Calculated properties

MgZrO3 (I4/mcm); DFT-HSE06; magnetic moment per atom: 0.00 μB per atom
Mn2Ru3Al4 (P-3m1); DFT-r2SCAN; magnetic moment per atom: 0.00 μB per atom
Si(CN2)2 (Pn-3m); r²SCAN+rVV10; magnetic moment per atom: 0.00 μB per atom
CoY3O6 (Cmc2_1, No. 36); r²SCAN+U; magnetic moment per atom: 0.40 μB per atom